Simulation summary

| Formula | Symmetry | System | Method | Remark | γ<sub>surf</sub> [J/m2] |
|---|---|---|---|---|---|
| SrVTeO₆ | #149 | (21̄1̄2) surface plane | DFT (r2SCAN) | - | 0.72 |
| Hf4SiN2 | Cmcm | (023) surface | DFT (r2SCAN) | - | 2.03 |
| eta2-CuAl | C2/m, monoclinic | (31-2)-oriented surface | DFT (r2SCAN) | - | 1.43 |
| Cu3Ti2Ta2O12 | Pn-3 | (201) surface | r2SCAN+U | may be polar | 1.43 |
| Ni<sub>14</sub>Pd<sub>2</sub>B | I4/mmm, tetragonal | (001)-oriented surface | DFT (r2SCAN) | - | 2.18 |
| KTi₂Ta₄Bi₂ | #139 | (001) surface plane | DFT (r2SCAN) | - | 0.24 |
| half-Heusler HfNiSn | - | (111)-oriented surface, spin polarization neglected | DFT (r2SCAN) | - | 1.96 |
| Na3IrAu2Sn3 | P-62m | (21-31) surface | DFT (r2SCAN) | - | 0.68 |
| Gd<sub>8</sub>Si<sub>4</sub>O<sub>19</sub> | P1, triclinic | (011)-oriented surface | DFT (r2SCAN) | - | 0.89 |
| ScMo<sub>3</sub> | P3m1, trigonal | (20-21)-oriented surface | DFT (r2SCAN) | - | 2.49 |
| CaPdO<sub>2</sub> | P4/mmm, tetragonal | (101)-oriented surface | r2SCAN+rVV10 | perhaps lowered by a distortion | 1.15 |
| TlNbO<sub>3</sub> | P4mm, tetragonal | (001)-oriented surface | DFT (r2SCAN) | may be polar | 0.90 |
| Zr<sub>2</sub>Ni<sub>2</sub>Sn | P4/mbm, tetragonal | (111)-oriented surface, spin polarization neglected | DFT (r2SCAN) | - | 1.78 |
| NiZnAs | P-43m | (221) surface, no spin | DFT (r2SCAN) | - | 1.02 |
| TlBiO3 | Pcca | (110) surface | r2SCAN+rVV10 | - | 0.77 |
| HfZrO<sub>4</sub> | P-4m2, tetragonal | (102)-oriented surface | DFT (r2SCAN) | - | 1.31 |
| Ni6Si2B | P-62m | (21-31) surface, no spin | DFT (r2SCAN) | - | 2.30 |
| ScMoN<sub>2</sub> | P6<sub>3</sub>/mmc, hexagonal | (10-10)-oriented surface | DFT (r2SCAN) | - | 1.24 |
| Cu<sub>2</sub>HgSiS<sub>4</sub> | Pmn2<sub>1</sub>, orthorhombic | (120)-oriented surface | DFT (r2SCAN) | - | 0.25 |
| CdBe<sub>3</sub>Se<sub>4</sub> | Pna2<sub>1</sub>, orthorhombic | (120)-oriented surface | r2SCAN+rVV10 | - | 0.58 |
| Mg2Cd3TeS4 | I-4m2 | (101) surface | r2SCAN+rVV10 | may be polar | 0.64 |
| SmRh<sub>2</sub>Ge<sub>2</sub> | I4/mmm, tetragonal | (001)-oriented surface, alternative termination | DFT (r2SCAN) | - | 1.33 |
| Zr<sub>2</sub>Mo<sub>3</sub>C<sub>5</sub> | P6<sub>3</sub>/mmc, hexagonal | (10-11)-oriented surface | DFT (r2SCAN) | - | 2.71 |
| Li<sub>11</sub>AuMo<sub>6</sub>O<sub>24</sub> | P1, triclinic | (101)-oriented surface | DFT (r2SCAN) | perhaps lowered by a distortion | 0.40 |